compound; case; functional; remark; result
F_i at the In0.5Ga0.5P/GaAs(001) heterointerface; 1.56×10¹⁴ per cm²; r2SCAN; -; "E_rel of an interstitial in the GaAs interior vs. the main interface site 0.30 eV; ΔE (interface interstitial minus main interface site) 0.00 eV; E_rel of an interstitial in the In0.5Ga0.5P interior vs. the main interface site 0.24 eV"
TiSi(101)/Si(001) interface with Zr substituted for Ti; 1.69×10¹⁴ per cm²; HSE06; "an idealized interface; the same calculation in r2SCAN failed its lab check"; "total energy with the impurity replacing Ti in the first atomic layer of TiSi minus that with it at the main interface site 0.08 eV; relative energy (substituting for Ti in atomic layer 3 of TiSi, vs. main interface site) 0.00 eV; substitutional impurity energy on the titanium site in the bulk region of TiSi, referenced to the principal interface site 0.04 eV"
interfacial Br_i in Si0.75Ge0.25/Si(110); 1.19×10¹⁴ per cm²; r2SCAN; "another sort of site lies lower; the alloy is an ordered stand-in"; "substitutional impurity energy on the silicon site in the bulk region of Si0.75Ge0.25, referenced to the principal interface site -0.21 eV; E_rel of an interstitial in the Si0.75Ge0.25 interior vs. the main interface site -0.02 eV"
P in place of Ge at the interface of GaAs on Ge(001); 1.55×10¹⁴ per cm²; HSE06; -; "energy on the substitutional site in the interior of Ge relative to the main interface site 0.17 eV; energy change on moving the impurity from the main interface site to a substitutional site in the second atomic layer of Ge 0.00 eV"
Ge→C substitution at the NiGe(101)/Ge(111) junction interface; 1.79×10¹⁴ per cm²; r2SCAN; "another sort of site lies lower; a lone dopant may differ; an idealized interface; this method failed its lab check"; "energy on the substitutional site in the interior of Ge relative to the main interface site 0.58 eV; energy change on moving the solute from the main interface site to a substitutional site in the 6th Ge atomic layer 0.52 eV; energy difference ΔE (substitutional site in the 3rd Ge atomic plane minus main interfacial site) 0.34 eV; energy change on moving the impurity from the main interface site to a substitutional site in the second atomic layer of Ge 0.31 eV; relative energy when substituting for Ge in the first Ge atomic layer (main interface site = 0) 0.16 eV; total energy with the impurity replacing Ge in the first atomic layer of NiGe minus that with it at the main interface site 0.00 eV"
substitutional Mn on the Al or Ga site at the AlAs/GaAs(001) heterointerface; 1.56×10¹⁴ per cm²; r2SCAN; -; "substitutional impurity energy on the gallium site in the bulk region of GaAs, referenced to the principal interface site -0.03 eV; energy change on moving the impurity from the main interface site to the gallium site in the eighth atomic layer of GaAs -0.02 eV; relative energy E_rel at the gallium site in the 4th atomic plane of GaAs (main interface site as reference) 0.00 eV; energy at the Ga site in the second atomic layer of GaAs relative to the main interface site 0.01 eV; total energy with the impurity replacing Al in the first atomic layer of AlAs minus that with it at the main interface site 0.03 eV; substitutional impurity energy on the aluminum site in the bulk region of AlAs, referenced to the principal interface site 0.09 eV"
C in place of Si at the interface of SiO2 on Si(110), abrupt model; 1.59×10¹⁴ per cm²; HSE06; "energies inside the oxide are probably several eV too high; an idealized interface; this method failed its lab check"; "energy on the substitutional site in the interior of Si relative to the main interface site 0.31 eV; energy change on moving the impurity from the main interface site to a substitutional site in the second atomic layer of Si 0.00 eV; substitutional impurity energy on the silicon site in the bulk region of SiO2, referenced to the principal interface site 5.17 eV"
S_C at the TiC(111)/4H-SiC(0001) interface; 3.05×10¹⁴ per cm²; r2SCAN; "a lone dopant may differ; an idealized interface; this method failed its lab check on Si and Ge"; "substitutional site energy on the C site in the interior of 4H-SiC, relative to the main interface site 3.27 eV; ΔE(X_C, layer 6 of 4H-SiC), referenced to the main interface site 3.35 eV; E(X_C, fourth atomic layer of 4H-SiC) − E(X, main interface site) 3.33 eV; ΔE(X_C, layer 2 of 4H-SiC), referenced to the main interface site 2.21 eV; energy at the C site in the second atomic layer of TiC relative to the main interface site 0.00 eV; substitutional impurity energy on the carbon site in the bulk region of TiC, referenced to the principal interface site -0.18 eV"